compound; space group; method; elastic stiffness c44 [GPa]; Poisson's ratio (Voigt–Reuss–Hill average); longitudinal sound velocity v_l (polycrystalline) [km s⁻¹]; polycrystalline transverse sound velocity [km s⁻¹]; Debye temperature from elastic wave velocities [K]
yttrium cobalt aluminum germanide Y2CoAl4Ge2; I4/mmm; SevenNet-0 (machine-learned potential); 18.23; 0.365; 4.979; 2.294; 290.8